With DFT (r2SCAN), we obtain for Rb<sub>3</sub>Hg<sub>2</sub>ZnF<sub>9</sub> (P-3m1, no. 164) a formation energy of -2.39 eV per atom.
Calculations on AlW<sub>4</sub>Se<sub>8</sub> (F-43m, no. 216) with DFT (r2SCAN) yield a formation energy of -0.57 eV per atom.
Calculations on Ca<sub>4</sub>Pd<sub>3</sub>Pt (P4/mmm, no. 123) with DFT (r2SCAN) yield a formation energy of -0.74 eV per atom.
Calculations on Ni<sub>3</sub>Co<sub>3</sub>S<sub>8</sub> (R-3m, no. 166) with DFT (r2SCAN) yield a formation energy of -0.49 eV per atom.
With DFT (r2SCAN), we obtain for Na<sub>2</sub>Y<sub>2</sub>O(BO<sub>3</sub>)<sub>2</sub> (P2<sub>1</sub>/c, no. 14) a formation energy of -3.03 eV per atom.
Calculations on CsKMnCl<sub>4</sub> (P2<sub>1</sub>/m, no. 11) with r²SCAN+U+rVV10 yield a formation energy of -2.00 eV per atom.
With DFT (r2SCAN), we obtain for Ca5LaAg6 (Cmmm) a formation energy of -0.28 eV per atom.
Calculations on AcUHfO6 (P-31c) with r²SCAN+U yield a formation energy of -3.73 eV per atom.
Calculations on TlCuAsCl<sub>6</sub> (C2, no. 5) with r²SCAN+rVV10 yield a formation energy of -0.88 eV per atom.
Calculations on BaLaFe<sub>2</sub>O<sub>6</sub> (P4/mmm, no. 123) with r²SCAN+U yield a formation energy of -2.52 eV per atom.
With DFT (r2SCAN), we obtain for Sr6Ge2N (P21/c) a formation energy of -0.66 eV per atom.
Calculations on Y<sub>4</sub>Ta<sub>2</sub>Al<sub>3</sub>C<sub>3</sub> (C2/c, no. 15) with DFT (r2SCAN) yield a formation energy of -0.54 eV per atom.